First-principles data

| crystal | space group | system | method | remark | E_vac − E_F [eV] |
|---|---|---|---|---|---|
| HfNbAg | - | (100) film, about 8 Å thick, with Cu for the outermost Ag | DFT (r2SCAN) | - | 3.66 |
| yttrium platinum telluride (Y₂PtTe) | - | (11-20)-cut slab, about 12 Å thick (on the ordered crystal's own axes), with Ir for the outermost Pt | DFT (r2SCAN) | - | 3.49 |
| Y2Zn2Al | P4/mbm | (100) surface, 6.9 Å film | DFT (PBEsol) | - | 2.98 |
| D03 V₃Al(110) surface | - | 6.4 Å film | vdW-DF-C09 | - | 4.30 |
| Pd8Al2Sb | C2/m | (100) surface, 13.2 Å film | hybrid DFT (HSE06) | - | 4.47 |
| Ni3Sn-type UPt₃(0001) surface | - | 9.9 Å film | DFT-LDA | - | 4.61 |
| yttrium iridium boride (YIr₂B₂) | Fddd, orthorhombic | (010)-oriented surface, 4.6 Å film | hybrid DFT (HSE06) | - | 4.55 |
| Ca-Y-Ru compound CaY₂Ru | P4/mmm, tetragonal | (110)-oriented surface, 7.2 Å film | r²SCAN+rVV10 | - | 3.25 |
| magnesium copper arsenide (MgCuAs) | P6₃mc, hexagonal | (10-10)-oriented surface, 10.6 Å film | BEEF-vdW | doubtful | 4.67 |
| zirconium telluride (Zr₃Te) | - | (110)-cut slab, about 10 Å thick, with Se for the outermost Te | HISS | - | 3.60 |
| Sc-Pd-Au compound Sc₅Pd₄Au | P4/mmm, tetragonal | (101)-oriented surface, 12.8 Å film | DFT (r2SCAN) | - | 3.68 |
| Ni3Si4 | C2/m | (010) surface, 9.0 Å film | DFT (PBEsol) | - | 4.96 |
| ScFeSi | P4/nmm | (100) surface, 11.7 Å film | DFT (PBEsol) | - | 4.09 |
| Pd2Ag5 | C2/c | (001) surface, 3.7 Å film | DFT (PBEsol) | - | 4.38 |
| strontium copper platinum germanide (SrCuPtGe₂) | I-4m2, tetragonal | (100)-oriented surface, 8.6 Å film | r²SCAN+SOC | - | 3.81 |
| W-Co-Ni compound WCo₂Ni | I4/mmm, tetragonal | (100)-oriented surface, 9.0 Å film | r²SCAN+rVV10 | - | 4.92 |
| La-Au compound LaAu₆ | C2/c, monoclinic | (100)-oriented surface, 7.7 Å film | r²SCAN+SOC | - | 4.68 |
| Ge4SSe2Te | - | Sb substituting for Se (site 1 of 2) in a sheet, 1 in 8 | WC | doubtful | 4.31 |
| V-Mn-Ru compound V₅MnRu₆ | Cmmm, orthorhombic | (010)-oriented surface, 6.3 Å film | DFT (PBEsol) | not the ground state | 4.93 |
| Sn₂SbSe₄(100) surface | Fdd2, orthorhombic | 3.5 Å film | rMS-RPBEl | doubtful | 5.02 |
| hafnium tantalum titanium selenide (HfTa₂TiSe₈) | Cm, monoclinic | 2D sheet, 2 layers | DFT-LDA | - | 5.27 |
| CaMgYZn | F-43m | (110) surface, 5.2 Å film | AM05 | - | 2.19 |
| hafnium zirconium titanium telluride (HfZr₂TiTe₈) | P2/m, monoclinic | 2D sheet, 1 layer | r²SCAN+D3(BJ) | - | 4.91 |
| Nb-Ni compound Nb₅Ni | - | (010)-cut slab, about 13 Å thick ({110} on the underlying cubic axes), with Ta for the outermost Nb | DFT (r2SCAN) | - | 4.67 |
| Ta-Ni compound Ta₈Ni | I4/mmm, tetragonal | (100)-oriented surface, 9.5 Å film | HSEsol | - | 3.84 |
| strontium nickel silicide (SrNi₂Si) | Pmmn, orthorhombic | (100)-oriented surface, 6.0 Å film | r²SCAN+rVV10 | - | 3.42 |
| Zr2Se3Te | - | sheet | DFT (PBEsol) | - | 5.09 |
| Ca-In-Ga compound Ca₃InGa | - | (001)-cut slab, about 8 Å thick ({110} on the underlying tetragonal axes) | hybrid DFT (HSE06) | - | 3.22 |
| vanadium aluminium carbide | - | (11-20)-cut slab, about 7 Å thick (on the ordered crystal's own axes), with Sn for the outermost Al | DFT (r2SCAN) | - | 3.87 |
| potassium zirconium telluride (KZrTe₂) | - | (11-20)-cut slab, about 8 Å thick (on the ordered crystal's own axes), with Na for the outermost K | vdW-DF-C09 | - | 3.83 |
| Hf-Co-Au compound Hf₃Co₂Au₃ | P-62m, hexagonal | (10-10)-oriented surface, 12.0 Å film | DFT (r2SCAN) | - | 3.92 |
| Ca-Au-Zn compound CaAuZn₂ | - | (010)-cut slab, about 10 Å thick (on the ordered crystal's own axes) | BEEF-vdW | - | 3.08 |